First-principles data

Ge₂S₃Te, ultrathin sheet, ε_biax = -1.6% in plane by WC (remark: doubtful) -> electron work function 5.21 eV
vanadium diselenide (space group R3m, rhombohedral), pressurized to 0.5 GPa by rev-vdW-DF2 -> V/N 19.6 Å^3/atom